Simulation summary

* (0 1 0)-oriented In1 Rh2 Y2 surface (Immm, No. 71), 8.7 Å thin film: WC (remark: doubtful: it includes the strain energy of another functional's geometry) surface energy γ 1.7 J/m2